We ran HSE06 hybrid DFT on a Hf atom (bonded to 5 O at 1.97 to 2.29 Å; 1.9 Å from the defect's centre; 1.1 Å into the monoclinic HfO2 from the interface) at an O vacancy (charge +1; spin moment 1 μB; 0.7 Å into the monoclinic HfO2 from the interface) in a stack of amorphous SiO2 with a monoclinic HfO2(001) overlayer (remark: one small model of the interface) and found that its ground-state IAO charge of Hf is 1.43 e.
We ran r2SCAN meta-GGA on O interstitial in amorphous InGaZnO4 (charge -2, as an oxide ion, with O bonded to Ga at 1.86 Å, Ga at 1.95 Å, Zn at 2.00 Å) (remark: a learned potential made the glass) and found that its wavenumber of the highest harmonic normal mode of the defect in a frozen host is 598 1/cm and its Bader effective charge of that O is -1.32 e.
We ran r²SCAN+rVV10 on a C atom (bonded to H and 2 C; C-C 1.37 to 1.43 Å) of intact adsorbed Ru(EtCp)2 on (100)-oriented Si0.5Ge0.5 with a bare surface (tilted dimers, p(2×2) superstructure) (coverage 0.82 per nm²) (remark: one random arrangement of the alloy; partly dissociated, with a bond stretched by over 18%) and found that its internuclear distance of the carbon-hydrogen bond is 1.08 Å and its z − z(top heavy atom of the adsorbate-free surface) is 3.0 Å.
We ran ωB97X-D3(BJ) on the precursor complex in the gas-phase ligand metathesis of AlF3 with SiH(CH3)3 giving AlHF2 and SiF(CH3)3 (singlet) and found that its Al–F distance (bond broken in the reaction) is 1.66 Å, its Al–F Mayer BO (bond cleaved in the reaction) is 1.03, its Si–H distance (bond broken in the reaction) is 1.55 Å, its Si–H Mayer BO (bond cleaved in the reaction) is 0.64, its r_Al–H (bond formed during the reaction) is 1.78 Å and its MBO of the Al–H bond that forms in the reaction is 0.31.
When gaseous SnCl2(NMe2)2 (name: dichlorobis(dimethylamido)tin) is calculated with G0W0@ωB97X-D3(BJ)//ωB97X-D3(BJ) (remark: not checked against measurements), the electron binding energy of occupied level 20, numbered downward from the highest with degenerate levels taken together is 27.8 eV.
When a 4-atom manganese cluster supported on the bare (10-10) surface of wurtzite ZnO (lowest form found, unreacted with the surface) is calculated with rev-vdW-DF2 (remark: the same calculation in r2SCAN+rVV10 missed its lab check; the intact adatom is only metastable; rests on an intact structure that is metastable against reacting with the surface), the cluster binding energy per atom vs. separated adatoms on the surface (positive = bound) is 0.10 eV and the single-atom removal energy, referenced to an isolated adatom on the surface is 0.39 eV.
When C trapped at a vacancy in Au in Fm-3m (C next to 5 Au) is calculated with PBEsol on rescaled r²SCAN geometries (remark: not checked against measurements), the vacancy trapping energy of interstitial carbon neglecting zero-point energy (positive when trapping is favorable) is 0.24 eV and the C–vacancy binding energy (relative to interstitial C, positive for attraction, with r2SCAN ZPE correction) is 0.26 eV.
When Br trapped at a vacancy of Al in Ru2Al3 in I4/mmm (the lowest of the inequivalent Al sites) is calculated with RPBE on rescaled r²SCAN geometries (remark: not checked against measurements; the small cell strains the interstitial, raising its energy), the common logarithm of the vacancy content per matrix atom that puts half of the Br in Br–vacancy complexes at 100 °C is -76.0, the common logarithm of the vacancy content per matrix atom that puts half of the Br in Br–vacancy complexes at 400 °C is -42.4 and the common logarithm of the vacancy content per matrix atom that puts half of the Br in Br–vacancy complexes at 800 °C is -26.9.
When Mg diffusion via vacancies in hexagonal NbB2 in No. 191 (on Nb's site, paired with a vacancy of Nb) is calculated with optB86b-vdW on r²SCAN geometries (remark: not checked against measurements; activation energies built on it missed their lab check), the barrier to migration parallel to the (001) plane is 6.19 eV, the upper bound on the 3D migration barrier is 8.53 eV and the E_saddle,max (solute hops) − E_min (solute–vacancy pair) is 2.76 eV.
We ran r²SCAN+rVV10 on Ru(C5H5)2/ZrN(100) (clean surface) (coverage 0.73 per nm², intact) (remark: partly dissociated, with a bond stretched by over 18%) and found that its q_ads (Bader, net) is -1.65 e and its work function shift upon adsorption is 0.72 eV.
We ran optB88-vdW//rev-vdW-DF2 on the reaction Ni(CH2CHCH2)(Cp)* → Ni(CH2CHCH)(Cp)* + H* on Ni-terminated δ-Ni2Si(100) (axes b < a < c) precovered with 7.6 H per nm² (1.05 nm² cell) (remark: the same calculation in rev-vdW-DF2 missed its lab check on clean surfaces' barriers; the barrier may be too high, as the path starts above the reactants' lowest state; the layer rearranges into a higher form than its reference, and a lower one may exist; it binds differently on the clean surface) and found that its transition-state energy relative to that on the clean surface, both referenced to the gas phase is 1.86 eV.
When the reaction Ru(acac)2(CO)2* → Ru(acac)(CO)2* + acac* on Ru(0001) precovered with 4.4 C2H5 per nm² (1.59 nm² cell, acac: acetylacetonate) is calculated with harmonic transition-state theory on optB88-vdW//rev-vdW-DF2 (remark: the same calculation in rev-vdW-DF2 missed its lab check on clean surfaces' barriers; the layer rearranges into a higher form than its reference, and a lower one may exist; the search may have missed a lower arrangement of the layer; a lower path may have been missed; any barrier to entering the layer is left out; may be too fast, as any rise to the separated fragments isn't counted), the log10 of the unblocked reaction probability per gas-surface encounter at 300 °C (no blocking by the layer) is -5.1.
We ran LAK ΔSCF on r²SCAN geometries on an O atom (neighbours Ga at 1.93 Å (which has 5 O), Zn at 1.98 Å (4 O), In at 2.14 Å (6 O); 3.54 Å from the defect) at an O vacancy with one H 2.0 Å away (charge -1; as H on metal; the missing O was bonded to 1 In and 2 Ga; the metals nearest to the vacant site are In at 1.5 Å, Ga at 2.0 Å, Ga at 2.6 Å, Zn at 3.3 Å and Ga at 3.4 Å) in amorphous InGaZnO_x (In/Ga/Zn molar ratio 2/3/1) (remark: not checked against measurements; a learned potential made the glass; it may ionize in a larger cell; metals trap two of the electrons, and in HSE06 such forms are almost never as stable as charge +1; without the cell's charged background, about 0.2 eV higher per unit of positive charge) and found that its ΔBE(O 1s) relative to the O mean in the defect-free film is -0.23 eV.
We ran r²SCAN+rVV10//rev-vdW-DF2 on the elementary step SiH3OCH(CH3)2* → SiH2OCH(CH3)2* + H* at the Si/Ti-terminated (0001) surface of Ti5Si3 (remark: the same calculation in rev-vdW-DF2 missed its lab check; run without spin, with rev-vdW-DF2's change with spin added; the program warned about an electronic state; the saddle has no imaginary mode on a rigid slab; the barrier may be too low, as DFT didn't follow the whole path; it probably has a faster way to split; the saddle is mainly another motion than the bond's breaking) and found that its forward barrier Ea,fwd, referenced to the adsorbed reactant is 0.37 eV.
When gas-phase silyl group transfer between SnCl2 and Si2Cl6 producing Sn(SiCl3)Cl and SiCl4 is calculated with CCSD(T)//ωB97X-D3(BJ) (remark: not checked against measurements; its basis overbinds saddles with such heavy atoms, so the barrier is probably too low), the Δ‡H at 298 K (singlet PES, referenced to separated reactants) is 133.3 kJ/mol.
We ran rev-vdW-DF2 on Cu(hfac)(cod) adsorbed on Al-terminated θ-CuAl2(001) precovered with 1.6 CH3CH(CH2)CH3 per nm² (1.83 nm² cell, cod: 1,5-cyclooctadiene, hfac: hexafluoroacetylacetonate) (remark: the surface itself rearranges; an adsorbed state may be short-lived; it may split as it lands; the layer has a lower arrangement that the search missed) and found that its total net Bader charge summed over the adsorbate atoms is -2.37 e, its adsorbate-induced work function change is -0.18 eV and its ω_max of the adsorbate (harmonic) is 3081 1/cm.